Calculated properties

SnSi [Pmma], (100) surface, 4.3 Å film, hydrogen-capped by DFT (PBE) -> E_vac − E_CBM 3.89 eV